Simulation summary

Calculations on CdHg$_2$Te$_3$ [No. 9] with r2SCAN yield a shear modulus of 14 GPa and a Young's modulus of 37 GPa.

With HSE06, we obtain for Cu$_2$GeHgS$_3$Se [No. 8] a calculated least direct gap of 0.94 eV.

With Meep, on r²SCAN with the gap of HSE06, we obtain for Ga$_2$SeSi [No. 122] a wire-grid extinction ratio at 193 nm of 20.5 dB and a wire-grid transmittance at 193 nm of 35 %.

Calculations on TlSe-type thallium indium telluride with AMSET (on r²SCAN's bands) yield a mobility of electrons in the photodiode of 94.7 cm²/(V s) and a mobility of holes in the photodiode of 28.2 cm²/(V s).

Calculations on B$_6$CdO$_{18}$Sr$_6$Zr [No. 148] with HSE06 yield a calculated band gap of 5.92 eV.

Calculations on Bi$_2$O$_6$Sr [No. 162] with strained cells' levels (r²SCAN, without spin-orbit coupling) yield an electrons' deformation potential of 4.3 eV.

Calculations on Ga$_4$Sb$_2$SnTe [No. 121] with AMSET without the carriers' screening of phonons (r²SCAN's bands fitted to HSE06's, with spin-orbit coupling) yield a share of polar phonons in the pure crystal's scattering of holes at 600 K of 77 %, a ratio of the best axis's peak power factor with holes at 600 K by AMSET to the worst axis's at that doping of 1.0, a peak power factor with holes at 600 K by AMSET along the best axis of 41.9 μW/(cm K²), a conductivity with 10¹⁹ holes per cm³ at 600 K by AMSET of 249 S/cm and a mobility with 10¹⁹ holes per cm³ at 600 K by AMSET of 155 cm²/(V s).

Calculations on AgGaSeTe(110) [No. 24] with r2SCAN yield a surface energy of 0.30 J/m².